Simulation summary

hexagonal palladium monotelluride, (0001) plane strained biaxially by -0.5% by HSE06 -> DOS within ~0.2 eV of EF 0.394 states/eV per atom, mean Fermi velocity ⟨vF⟩ 6.811 10⁵ m/s, energy difference ΔE with respect to the unstrained lattice 0.591 meV per atom, mean in-plane stress σ∥ (positive = tensile) -0.894 GPa
Mg3O4Zn [Pm-3m], -1.5% axial strain in the [111] direction by r2SCANh -> calculated minimum direct band gap 5.190 eV